Simulation summary

compound & space group & method & remark & E$_{MCA}$ (positive: easy axis, negative: easy plane) [meV atom⁻¹] & MAE density (easy axis if positive) [MJ/m³] & measured \\
\hline
Hf$_5$Mn$_4$Ru & P4/mmm, #123 & PBEsol & doubtful & -0.062 & -0.648 & - \\
CoNi$_4$ & I4/mmm, #139 & PBEsol & doubtful & -0.005 & -0.082 & Co0.2Ni0.8 (alloy, Fm-3m): magnetic anisotropy constant -0.0004 MJ/m³ (293 K, K1; composition in %) \\